Calculated properties

Within PBEsol, orthorhombic Pd$_{4}$Sn$_{2}$BiSb [F222, #22] is found to have a mean atomic volume of 20.5 Å^3/atom.